Pd3 Rh1 in I4/mmm, (1 0 0) facet, thickness t = 7.7 Å / HSE12s / magnetization M: 0.74 μ_B/atom
La1 Mn1 O6 Sb1 in P312, (112̄0) facet, thickness t = 5.1 Å / HSE06 hybrid DFT / magnetization M: 0.33 μ_B/atom
Mn6Co5Ge in Cmmm / DFT (PBEsol) / magnetization M: 2.05 μ_B/atom
Cr1 Nb1 P1 in P6̄2m, (101̄0) facet, thickness t = 5.5 Å / r2SCAN meta-GGA / magnetization M: 0.50 μ_B/atom